First-principles data

r²SCAN+D3 run on AsCeRh [Pnma] finished: Ce spin magnetic moment ms = 0.28 μB
DFT-LDA run on CeAl₂ (cerium dialuminide) [Fd-3m] finished: Ce spin magnetic moment ms = 0.53 μB; vs experiment: ordered moment = 0.63 μB (for Ce, site-averaged ordered moment)
vdW-DF3-opt2 run on A-type cerium(III) oxide finished: Ce spin magnetic moment ms = 0.81 μB
SCAN run on NaCeP2Se6 [P21/c] finished: Ce spin magnetic moment ms = 1.01 μB
r2SCAN meta-GGA run on CeSn₃ [Pm-3m] finished: Ce spin magnetic moment ms = 0.98 μB
HSEsol run on CeRu4P12 [Im-3] finished: Ce spin magnetic moment ms = 0.90 μB
vdW-DF3-opt2 run on B₂CeCo₃ [P6/mmm] finished: Ce spin magnetic moment ms = 0.00 μB, Co spin magnetic moment ms = 0.00 μB
PBE0 run on tetragonal cerium vanadate [I4₁/amd] finished: Ce spin magnetic moment ms = 0.95 μB